Computed values

[HISS] V_O–H complex near the a-Hf0.5Zr0.5O2/a-SiO2 interface, 0.3 Å into the a-Hf0.5Zr0.5O2 from interface 1 (remark: one site in one model; includes a wider rearrangement of the stack; its depth differs with its charge; the same calculation in HSE06 missed its lab check): (+1/-1) charge transition level above the VBM of amorphous Hf0.5Zr0.5O2 = 4.59 eV